First-principles data

We ran r2SCAN meta-GGA on ScBi2InO6 in R3, #146 and found that its bulk modulus B is 86 GPa.
We ran r2SCAN meta-GGA on HgSnS2 in R-3m, #166 and found that its lowest Γ-point phonon frequency excluding acoustic modes (imaginary reported as negative) is -63.07 cm-1.
When Rb4ZnAs2 in R-3m, #166 is calculated with PET-MAD-S 1.6 (machine-learned potential), the lowest Γ-point phonon frequency excluding acoustic modes (imaginary reported as negative) is 33.09 cm-1, the isotropic average of the lattice thermal conductivity tensor at 300 K is 0.823 W/(m K), the κL (⊥ c, 300 K) is 0.921 W/(m K), the lattice contribution to the c-axis thermal conductivity at 300 K is 0.625 W/(m K) and the average κL at 300 K (isotopically pure) is 0.825 W/(m K).
When Mg2TiO4 (dimagnesium titanate) in C2/m, #12 is calculated with GW (G0W0@r2SCAN), the computed Eg^dir is 4.913 eV.